Calculated properties

| crystal | symmetry | method | result | lab value |
|---|---|---|---|---|
| wurtzite GaN | P63mc | DFT (PBEsol) | mass density 6.113 g/cc; mean distance to the closest neighbouring atom 1.946 Å; a-axis length 3.183 Å; unit cell dimension c 5.185 Å; mean distance between the gallium site and the 4 closest atoms 1.948 Å | density = 6.15 g/cm³ (wurtzite), a = 3.189, c = 5.184 Å (α) |
| SrLa | P4/mmm | DFT (PBEsol) | mass density 4.556 g/cc; mean distance to the closest neighbouring atom 3.752 Å; mean bond length at the Sr site for 12-fold coordination 3.887 Å; mean bond length at the La site for 12-fold coordination 3.887 Å | - |